Simulation summary

formula & symmetry & system & functional & remark & result \\
\hline
bare alpha-Al₂O₃ (0001) & - & C atom (in C4H10AlO; bonded to H, O and 2 C) of reacted AlMe2(OiPr) (split into C4H10AlO (on Al and O) and CH3 (on Al)), surface concentration Γ = 0.73 nm⁻² & PBEsol ΔSCF on r2SCAN+rVV10 geometries & its lab check passed, but had no case like this; other products may be lower & core-level C 1s binding energy (from the vacuum level of the adsorbate-free surface, calibrated to one measured line) 292.10 eV \\
elementary step Ti(CH₃C(CH₂)CH₃)I3* → TiI₃* + CH₃C(CH₂)CH₃* over γ-TiAl(110) with Al termination & - & - & harmonic transition-state theory on RPBE//rev-vdW-DF2 & may include the slab's own magnetism; only an estimate, as no saddle converged & log10 of the forward rate constant in s⁻¹ (200 °C) 13.0; log10 of the forward rate constant in s⁻¹ (300 °C) 13.1; log10 of the forward rate constant in s⁻¹ (400 °C) 13.1; log10 of the backward rate constant in s⁻¹ (300 °C, per site at unit coverages) 4.3 \\
reaction Cu(iPr-amd)* → Cu(CH3CH(CH2)NC(CH3)NCH(CH3)CH3)* + H* on Al-terminated θ-CuAl2(001) precovered with 3.8 CH3 per nm² & - & 1.83 nm² cell, iPr-amd: N,N'-diisopropylacetamidinate & rev-vdW-DF2 & the surface itself rearranges; the search may have missed a lower arrangement of the layer & C-H distance in the transition state (breaking bond) 1.58 Å; magnitude of the transition state's imaginary frequency (rigid slab) 1256 cm-1; net Bader charge on the adsorbate in the transition state -1.96 e; zero-point correction to the forward barrier -0.19 eV \\
cleavage of the NbCl₄–F bond in gas-phase NbFCl₄ & - & - & B2GP-PLYP-D3(BJ)//ωB97X-D3(BJ) & not checked against measurements & bond dissociation energy at 0 K 4.58 eV \\
SiMe3(NEt2) adsorbed on β-Si3N4(0001) with 6.0 NH2 and 6.0 NH per nm² & - & coverage 0.67 per nm², intact & HSE06-D3//r2SCAN+rVV10 & not checked against measurements & adsorption energy (negative if bound) -0.69 eV \\
the reaction Mo((CH3)3CN)* → Mo* + (CH3)3CN* on Mo/N-terminated β-Mo2N(001) & - & - & harmonic transition-state theory on r2SCAN+rVV10//rev-vdW-DF2 & the same calculation in rev-vdW-DF2 missed its lab check on barriers; the program warned about an electronic state; the barrier may be too low, as DFT didn't follow the whole path & log10 of the forward rate constant in s⁻¹ (200 °C) 2.4; log10 of the forward rate constant in s⁻¹ (300 °C) 4.3; log10 of the forward rate constant in s⁻¹ (400 °C) 5.6 \\
zinc-blende GaP & F-43m & vacancy of Ga, charge -1, spin 1, about C3v symmetry, nucleus: Ga with 4 P at 2.36 to 2.37 Å, 4.61 Å from the atom with the most spin, mean of 3 alike & HSE06 & - & net spin on the atom (in its Voronoi cell) -0.001 electrons; net s spin on the atom (in its PAW sphere) -0.001 electrons; net p spin on the atom (in its PAW sphere) -0.002 electrons; net d spin on the atom (in its PAW sphere) 0.001 electrons \\
ligand exchange [TaO(OH)₃(H₂O)₂] + C₂H₄O₃ → [Ta(C₂H₂O₃)(OH)₃(H₂O)] + 2 H₂O in water & - & ligand, in any protonation state: glycolate & PBE0-D3(BJ)/SMD//B3LYP-D4 with 12 explicit outer waters & not checked against measurements, and ωB97M-V/SMD's mean absolute error on binding constants is 1.8 log units & log10 of the equilibrium constant at 25 °C 7.5 \\
O vacancy near the amorphous HfO₂/amorphous InGaZnO₄ interface & - & 6.7 Å into the amorphous InGaZnO4 from interface 2, total charge 0, reaction: the O vacancy + H2 → 2 H on its cations & HISS & one path at one site in one model; may include a change elsewhere in the stack; the reactants have a lower arrangement; not checked against measurements & energy of the initial state relative to the neutral site alone and H2 in the gas 0.70 eV \\
bare Al(111) & - & Mo atom (in ClMoO2; bonded to 2 O and Cl, and to Al of the surface) of the adsorbed product of the step MoO2Cl2 → MoO2Cl* + Cl*, coverage 0.91 per nm² & PBEsol ΔSCF on r2SCAN+rVV10 geometries & not checked against measurements; not fully relaxed in its magnetic state; the product may have lower forms; less sure for a transition metal in a compound & core-level Mo 3d5/2 binding-energy shift (relative to Mo bonded to 2 O and 2 Cl in gaseous MoO2Cl2, after adding the adsorbate-free surface's work function) -6.31 eV \\
CH₃C(CH₃)CH₃* fragmentation step giving CH₃CCH₃* + CH₃* on a TiN(100) slab with an N/Ti mixed termination & - & - & r2SCAN+rVV10//rev-vdW-DF2 & not checked against measurements & reaction energy (each species adsorbed separately) 1.26 eV \\
gas-phase ion-pair formation e⁻ + Mo(EtCp)(CO)(NO) → Mo(EtCp)(NO)⁻ + CO⁺ + e⁻ & - & - & PBE0-D3(BJ)//ωB97X-D3(BJ) & not checked against measurements; the double hybrid and the other functionals disagree & thermochemical threshold energy at 0 K 14.92 eV \\
amorphous SiO₂ with a surface Si-CH₃ density of 4.1 nm⁻² & - & C atom (in a molecule with no bond to the surface; bonded to 3 H and C; 3.5 Å above the adsorbate-free surface's top heavy atom; one of 2 alike) of intact adsorbed (3-aminopropyl)triethoxysilane, surface concentration Γ = 0.69 nm⁻² & r2SCAN+rVV10 & one small patch, and a learned potential made the glass & bond length C-H 1.09 Å; bond length C-C 1.51 Å \\
a shorted capacitor of polar (Pca21) Hf0.5Zr0.5O2 (111) between Ru(0001) electrodes & - & 6 cation planes thick, ordered alloy, hcp Ru strained to fit the film, abrupt single-domain model, polarization counted from cubic fluorite, with 1/2 O removed and 1/2 F added for each outermost cation at its top interface, polarized away from the top interface & PBEsol on r2SCAN+rVV10 geometries & not checked against measurements & shift of the top interface's electron barrier from the stoichiometric interface's -0.21 eV \\
reaction Co(iPr-amd)* + H* → Co* + HiPr-amd* on Co/Si-terminated CoSi(100) & - & HiPr-amd: N,N'-diisopropylacetamidine, iPr-amd: N,N'-diisopropylacetamidinate & harmonic transition-state theory on optB88-vdW//rev-vdW-DF2 & the same calculation in rev-vdW-DF2 missed its lab check on barriers; only an estimate, as no saddle converged & log10 of the forward rate constant in s⁻¹ (200 °C, per site at unit coverages) -6.5; log10 of the forward rate constant in s⁻¹ (300 °C, per site at unit coverages) -2.9; log10 of the forward rate constant in s⁻¹ (400 °C, per site at unit coverages) -0.3; log10 of the backward rate constant in s⁻¹ (300 °C, per site at unit coverages) 4.1 \\
isolated Cu(ads) at step B (triangular microfacet) of Pt(111) & - & - & transition-state theory on r2SCAN+rVV10 with PBEsol's prefactor & this method missed its lab check on barriers; the slab's magnetism may be an artefact & rate per path of hopping on the terrace (25 °C) 2e+09 s⁻¹; rate per path of hopping on the terrace (100 °C) 8.5e+09 s⁻¹; rate per path of hopping on the terrace (250 °C) 4.3e+10 s⁻¹; rate per path of hopping on the terrace (400 °C) 1.1e+11 s⁻¹ \\
AlH₂(CH₂CHCH₂) on the mixed aluminum/rhodium-terminated RhAl (110) surface & - & - & detailed balance with unit sticking on optB88-vdW//rev-vdW-DF2 & the same calculation in rev-vdW-DF2 missed its lab check on binding energies & log10 of the desorption rate constant in s⁻¹ (200 °C) -15.6; log10 of the desorption rate constant in s⁻¹ (300 °C) -10.0; log10 of the desorption rate constant in s⁻¹ (400 °C) -6.2 \\
OH-terminated monoclinic HfO₂(1̄11) (2.3 terminal and 2.3 bridging OH nm⁻²) & - & reaction HfCl4 → HfCl3* + Cl*, lateral cell area 1.31 nm², under 10 Pa of gas & transition-state theory on r2SCAN+rVV10 & this method missed its lab check on sticking probabilities; a higher saddle may lie on the way; other bonds change too; the product can fall back, so it assumes a further step that takes 1 s & log10 of the net rate per site in s⁻¹, ignoring competing reactions (150 °C) -1.4; log10 of the net rate per site in s⁻¹, ignoring competing reactions (250 °C) -1.2; log10 of the net rate per site in s⁻¹, ignoring competing reactions (350 °C) -1.1; log10 of the net rate per site in s⁻¹, ignoring competing reactions (450 °C) -1.0 \\
near-interface Si dangling bond with three Si back-bonds at Al₂O₃/Si(001) & - & 0.5 Å into the Si from interface 2, the lower (001) face of Si against Al2O3, total charge 0, reaction: Si• + HF → Si-F + H & HSE06 & one path at one site in one model; the released atom ends up bonded, not free; an end point may not be fully relaxed; the path dips below its start; the path dips below its end; the products have a lower arrangement; not checked against measurements & reaction energy (final less initial state) -0.12 eV \\
reaction tmm* → CH2C(CH)CH2* + H* on Mo(111) & - & tmm: trimethylenemethane & harmonic transition-state theory on rev-vdW-DF2 & this method missed its lab check on barriers & log10 of the forward rate constant in s⁻¹ (200 °C) 5.1; log10 of the forward rate constant in s⁻¹ (300 °C) 6.4; log10 of the forward rate constant in s⁻¹ (400 °C) 7.4; log10 of the backward rate constant in s⁻¹ (300 °C, per site at unit coverages) 5.6 \\
EI fragmentation InBr₃(CO) + e⁻ → [CO]⁺ + InBr₃ + 2e⁻ (gas phase) & - & - & ωB97M-V//ωB97X-D3(BJ) & not checked against measurements & thermochemical threshold energy at 0 K 14.51 eV \\
amorphous InGaZnO₄ with one added Li atom & - & charge q = +1, average of all cells & HSE06 on r2SCAN geometries & not checked against measurements; a learned potential made the glass & barrier to migrate 10 Å from its lowest site 1.57 eV \\
rutile-structured TiO₂ with 1 erbium substituted for titanium and 1 interstitially incorporated hydrogen per 8 formula units & - & most stable ordering identified (P1), optimized at zero stress, undistorted rutile axes labeled so that a ≤ b & LDA & the same calculation in r2SCAN+rVV10 missed its lab check; undoped rutile TiO2 comes out much too soft & soft-mode frequency along a 181 cm-1; soft-mode frequency along b 181 cm-1; soft-mode frequency along c 105 cm-1; soft-mode share of the ionic permittivity along a 0.25; soft-mode share of the ionic permittivity along b 0.46; soft-mode share of the ionic permittivity along c 0.26 \\
bare Cu(111) surface & - & reaction CHO2* + H2O → HCOOH + OH* at a full inhibitor layer of HCOOH (bound by HCOOH → CHO2* + ½ H2; 6.7 per nm²), lateral cell area 1.48 nm², under 10 Pa of gas & transition-state theory on rev-vdW-DF2//r2SCAN+rVV10 & r2SCAN+rVV10 missed its lab check on layers' densities and losses; includes a rearrangement of the surface & Arrhenius activation energy of the reaction from the adsorbed state (250 °C) 0.29 eV; log10 of the rate constant of the reaction from the adsorbed state in s⁻¹ (250 °C) 10.5 \\
Al3 Lu1 & Pm3̄m & Al_Lu–V_Lu defect complex & r2SCAN & not checked against measurements; a lower path may exist & migration volume 13.9 Å³; Vineyard attempt frequency 410 THz; magnitude of the saddle's imaginary frequency 2.1 THz \\
an isolated pair of neutral Li and Co atoms & - & lowest electronic state found, relative to the separate atoms & scalar-relativistic ωB97M-V & not checked against measurements & interaction energy (0.07 Å apart) 10048.2 eV; interaction energy (0.1 Å apart) 5904.6 eV; interaction energy (0.125 Å apart) 4139.3 eV; interaction energy (0.15 Å apart) 3041.8 eV; interaction energy (0.2 Å apart) 1772.2 eV; interaction energy (0.25 Å apart) 1094.4 eV \\
a-InGaZnO (In:Ga:Zn = 5:1:3) & - & In atom (bonded to 5 O; 2.73 Å from the defect) at interstitial H (charge +1; as a hydroxyl; nearest metals In at 2.6 Å, Zn at 2.6 Å, In at 2.6 Å, In at 2.6 Å and In at 2.7 Å) & LAK on r2SCAN geometries & such values missed their lab check, which had only other elements; a learned potential made the glass & quadrupole coupling C_Q of ¹¹⁵In 200 MHz \\
substitutional N at the Ir site 0.6 Å below the Si-terminated IrSi(011) surface & - & axis convention b < a < c, N relaxes away from the substitutional site & BEEF-vdW on rescaled rev-vdW-DF2 geometries & the same calculation in rev-vdW-DF2 missed its lab check on pure metals & substitution energy (N taken from gaseous NH3 minus 3/2 H2, Ir returned to solid Ir) 2.44 eV \\
gas-phase reaction cyclo[C(CH3)(SiCl3)CHCHCHCH] → cyclo[C(CH2)CHCHCHCH] + SiHCl3 & - & - & transition-state theory on PBE0-D3(BJ) with Lindemann falloff & the same calculation in ωB97M-V missed its lab check on main-group rates & log10 of the rate constant in s⁻¹ (300 °C, in 100 Pa of N2) -16.8 \\
the gas-phase dissociative ionization e⁻ + InH2Cl → InHCl + H⁺ + 2 e⁻ & - & - & ωB97M-V//ωB97X-D3(BJ) & not checked against measurements & thermochemical threshold energy at 0 K 16.41 eV \\
zinc-blende InAs & F-43m & Fe on In's site, neutral, 5 unpaired electrons & PBEsol & the host's gap nearly or wholly closes in this functional & on-site force constant of Fe (in any direction) 8.2 eV/Å² \\
clean C54 TiSi₂(001) surface & - & surface Ti atom (bonded to H and 8 Si, and to C and Ru of the adsorbate; level with the adsorbate-free surface's top heavy atom; one of 2 alike) beside intact adsorbed RuCp2, surface concentration Γ = 0.64 nm⁻² & RPBE ΔSCF on r2SCAN+rVV10 geometries & its lab check passed, but had no case like this; the thin slab distorts; the surface is metastable, as it has a lower form; partly dissociated, with a bond stretched by over 18%; its calibration, in a metal, may not carry over & core-level Ti 2p3/2 binding energy (from the Fermi level, calibrated to one measured line) 453.88 eV \\